Simulation summary

formula	symmetry	theory	result
MgZnNiMnTi4O12	P1	r²SCAN+U	⟨V_Bader⟩(Mg) 4.7 Å^3; ⟨V_Bader⟩(Zn) 8.9 Å^3; ⟨V_Bader⟩(Ni) 9.0 Å^3; ⟨V_Bader⟩(Mn) 9.5 Å^3; ⟨V_Bader⟩(Ti) 6.9 Å^3; ⟨V_Bader⟩(O) 12.4 Å^3
Rh5Sc3B2	P4/mbm	DFT-r2SCAN	⟨V_Bader⟩(Sc) 10.0 Å^3; ⟨V_Bader⟩(Rh) 18.6 Å^3; ⟨V_Bader⟩(B) 7.6 Å^3
InGeO3	C2/c	DFT-r2SCAN	⟨V_Bader⟩(In) 17.5 Å^3; ⟨V_Bader⟩(Ge) 7.8 Å^3; ⟨V_Bader⟩(O) 14.6 Å^3
Ti6C5O	C2/m	DFT-r2SCAN	⟨V_Bader⟩(Ti) 7.8 Å^3; ⟨V_Bader⟩(C) 12.6 Å^3; ⟨V_Bader⟩(O) 10.8 Å^3
TlK2TeS	P2_1/m	r²SCAN+rVV10	⟨V_Bader⟩(K) 22.6 Å^3; ⟨V_Bader⟩(Tl) 29.5 Å^3; ⟨V_Bader⟩(Te) 50.5 Å^3; ⟨V_Bader⟩(S) 40.1 Å^3
Ga8Ir3Sr3	Immm	DFT-r2SCAN	⟨V_Bader⟩(Sr) 17.8 Å^3; ⟨V_Bader⟩(Ir) 23.3 Å^3; ⟨V_Bader⟩(Ga) 19.2 Å^3
Cs5PS4Cl2	Amm2	r²SCAN+rVV10	⟨V_Bader⟩(Cs) 38.8 Å^3; ⟨V_Bader⟩(P) 10.6 Å^3; ⟨V_Bader⟩(S) 36.5 Å^3; ⟨V_Bader⟩(Cl) 37.0 Å^3
Ta4FeCoO12	Cmmm	r²SCAN+U	⟨V_Bader⟩(Co) 9.3 Å^3; ⟨V_Bader⟩(Fe) 9.5 Å^3; ⟨V_Bader⟩(Ta) 9.0 Å^3; ⟨V_Bader⟩(O) 12.8 Å^3
SnIn10S14	Pm	DFT-r2SCAN	⟨V_Bader⟩(In) 17.6 Å^3; ⟨V_Bader⟩(Sn) 24.9 Å^3; ⟨V_Bader⟩(S) 27.9 Å^3
YIr2Ga2	I4/mmm	DFT-r2SCAN	⟨V_Bader⟩(Y) 15.0 Å^3; ⟨V_Bader⟩(Ir) 24.4 Å^3; ⟨V_Bader⟩(Ga) 13.4 Å^3
W3NpK2O12	R-3m	r²SCAN+U	⟨V_Bader⟩(K) 23.5 Å^3; ⟨V_Bader⟩(Np) 16.6 Å^3; ⟨V_Bader⟩(W) 8.5 Å^3; ⟨V_Bader⟩(O) 16.0 Å^3
C2H8Co2O8P2	P21/c	r²SCAN+rVV10	⟨V_Bader⟩(Co) 9.3 Å^3; ⟨V_Bader⟩(H) 4.4 Å^3; ⟨V_Bader⟩(C) 10.5 Å^3; ⟨V_Bader⟩(P) 3.4 Å^3; ⟨V_Bader⟩(O) 14.6 Å^3
TiRb2Cl4F2	C2/m	r²SCAN+rVV10	⟨V_Bader⟩(Rb) 26.3 Å^3; ⟨V_Bader⟩(Ti) 7.5 Å^3; ⟨V_Bader⟩(Cl) 31.1 Å^3; ⟨V_Bader⟩(F) 17.0 Å^3
BaCr2P4O14	P-1	r²SCAN+U	⟨V_Bader⟩(Ba) 24.9 Å^3; ⟨V_Bader⟩(Cr) 7.6 Å^3; ⟨V_Bader⟩(P) 2.8 Å^3; ⟨V_Bader⟩(O) 15.0 Å^3
GaTl2NaI4	P2/m	r²SCAN+rVV10	⟨V_Bader⟩(Na) 10.5 Å^3; ⟨V_Bader⟩(Tl) 33.4 Å^3; ⟨V_Bader⟩(Ga) 24.6 Å^3; ⟨V_Bader⟩(I) 50.0 Å^3
Cu2La2O2SeS	P4mm	DFT-r2SCAN	⟨V_Bader⟩(La) 19.2 Å^3; ⟨V_Bader⟩(Cu) 13.2 Å^3; ⟨V_Bader⟩(O) 13.0 Å^3; ⟨V_Bader⟩(Se) 26.6 Å^3; ⟨V_Bader⟩(S) 22.9 Å^3